DFT results

Task: estimate the r2SCAN+rVV10 result for Ba3ScInN4 (C2/c).
Answer: magnetization M 0.00 μB/atom

Q: What does r2SCAN meta-GGA give for CdSc2O4 (Fd-3m)?
A: The magnetization M is 0.00 μB/atom.

Q: What does r2SCAN+rVV10 give for K4Mo2O7(O2) (Cm)?
A: The magnetization M is 0.00 μB/atom.

Q: What does r2SCAN+rVV10 give for NbSiO4 (P1)?
A: The magnetization M is 0.00 μB/atom.

Task: estimate the r2SCAN meta-GGA result for Sr3PtTe4 (P-1).
Answer: magnetization M 0.00 μB/atom

Task: estimate the r2SCAN meta-GGA result for Ti2Mo (I4/mmm) (remark: the magnetic order is undecided).
Answer: magnetization M 0.29 μB/atom

Q: What does r2SCAN meta-GGA give for Ta2ON2 (Cmc2_1)?
A: The magnetization M is 0.00 μB/atom.

Task: estimate the r2SCAN+rVV10 result for Fe2VS4 (C2).
Answer: magnetization M 0.00 μB/atom

Task: estimate the r2SCAN+U result for LaCo2F7 (Pnma).
Answer: magnetization M 0.00 μB/atom

Task: estimate the r2SCAN meta-GGA result for tetragonal yttrium disilicide.
Answer: magnetization M 0.00 μB/atom

Q: What does HSE06 hybrid DFT give for ordered W0.5Mo0.5O3 (I2_12_12_1)?
A: The magnetization M is 0.00 μB/atom.

Task: estimate the r2SCAN meta-GGA result for SrHf2O5 (P21).
Answer: magnetization M 0.00 μB/atom

Task: estimate the r2SCAN+U result for CuFeRu2O6 (C2/m) (remark: the magnetic order is undecided).
Answer: magnetization M 0.16 μB/atom

Q: What does r2SCAN meta-GGA give for SrScF5 (P-1)?
A: The magnetization M is 0.00 μB/atom.

Task: estimate the r2SCAN meta-GGA result for V3W5Cu2 (P4mm).
Answer: magnetization M 0.00 μB/atom

Task: estimate the r2SCAN meta-GGA result for InGe (P2_1/m).
Answer: magnetization M 0.00 μB/atom

Task: estimate the r2SCAN+U result for Ni2HfO5 (Pnnm).
Answer: magnetization M 0.00 μB/atom

Task: estimate the r2SCAN+U result for SrMn3O4 (Cc).
Answer: magnetization M 0.00 μB/atom

Q: What does r2SCAN+rVV10 give for Pd2O(SO4) (P2/m)?
A: The magnetization M is 0.00 μB/atom.

Q: What does r2SCAN+rVV10 give for indium monobismuthide (P4/nmm)?
A: The magnetization M is 0.00 μB/atom.

Q: What does r2SCAN+U give for Zn2CoF6 (P4_2/mnm) (remark: the magnetic order is undecided)?
A: The magnetization M is 0.00 μB/atom.

Task: estimate the r2SCAN meta-GGA result for Ce2Mn3CoB12 (Pmm2).
Answer: magnetization M 0.00 μB/atom

Q: What does r2SCAN meta-GGA give for La2GaSi (P2_1/m) (remark: the magnetic order is undecided)?
A: The magnetization M is 0.00 μB/atom.

Task: estimate the HSE06 hybrid DFT result for Na5ScHf2S8 (C2/m).
Answer: magnetization M 0.00 μB/atom